DFT results

Calculations on La2Ru3Ni (R-3m) with r²SCAN yield a lattice parameter a of 5.299 Å, a lattice constant c of 13.48 Å, a ρ$_{calc}$ of 9.723 g cm⁻³, a mean NN distance of 2.817 Å and an average distance d$_{avg}$ from Ru to the 6 nearest atoms of 2.672 Å.